HSE06 run on O vacancy close to the o-Hf0.5Zr0.5O2(100)/a-Al2O3 heterointerface, 0.1 Å into the amorphous Al2O3 from interface 2, at a site bonded to 2 Al + 1 Hf + 1 Zr (remark: one site in one model; a metastable level; a lower structure may be missing; this method missed its lab check) finished: vertical +1 → +2 transition level above the valence band maximum of orthorhombic Hf0.5Zr0.5O2 = 2.64 eV, Franck-Condon relaxation energy in charge state +2 after the vertical transition from +1 = 1.77 eV, ΔQ = (Σ mi ΔR_i²)^½ between charge states +2 and +1 = 3.1 amu^½ Å